[r2SCAN+rVV10] clean Si(111)-2×2 with adatoms, reaction H2O(g) → OH* + H* (dissociative adsorption; OH goes to the Si adatom and H to the Si rest atom) at an adatom and the nearest rest atom (bare Si and bare Si), 1.54 nm² cell (remark: this method missed its lab check on barriers): E_a (from the adsorbed state) = 0.16 eV, ΔE_TS (vs. separated reactants) = -0.20 eV, barrier ΔE‡ to the back reaction = 2.35 eV
[ωB97M-V//r2SCAN+rVV10] amorphous Si2N2O (1.7 NH2/nm², 3.4 OH/nm², 3.4 NH/nm²), reaction O-H* + SiH4 → O-SiH3* + H2, in-plane cell area 1.18 nm² (remark: r2SCAN+rVV10 missed its lab check on barriers; its edge-sharing tetrahedra may be unusually reactive; one patch of a glass that a learned potential made; the slab has a lower form): E_a from the adsorbed state = 1.54 eV, saddle-point energy relative to the isolated reactants = 1.20 eV
[r2SCAN on r2SCAN+rVV10 geometries] amorphous Zn2SiO4, reaction Zn-O + H2O → Zn-OH + H-O of one molecule with one Zn-O bond, at one 1.9 Å bond picked as typical, with the attacked Zn bonded to 4 O, and the leaving O to 1 Si and 2 Zn at angles of 113° and 119° to the bond (remark: barely checked against measurements; a learned potential made the glass; other bonds change too; probably about 0.2 eV too low, to judge by coupled cluster on molecules; the search is unsure in glasses with a metal; includes the molecule's move from another atom, where it may react more easily; the attacked bond doesn't fully break; a higher saddle may lie on the way): reaction barrier measured from the molecule's most stable state beside the bond = 1.25 eV
[HSE06-D3(BJ)//r2SCAN+rVV10 with a CCSD(T) cluster correction] a-SiO2 (4.1 OH/nm²), etch step (*O)3Si(OH) + H2O(g) + NH3(g) → (*O)2Si(OH)2 + *OH + NH3(g) (H2O breaking the Si-O back bond, with NH3 as the proton's relay), initial coordination shell of the reacting Si: 4 O at 1.59, 1.62, 1.64 and 1.65 Å, scissile bond 1.62 Å, supercell area 1.45 nm² (remark: r2SCAN+rVV10 missed its lab check on barriers; one patch of a glass that a learned potential made; one site of one small amorphous model; the saddle covers only part of the step; the surface is metastable, as it has a lower form): energy barrier from the adsorbed reactants to the transition state = 1.19 eV, ΔE_TS vs. isolated reactants = -0.28 eV, reverse barrier from the adsorbed products = 0.19 eV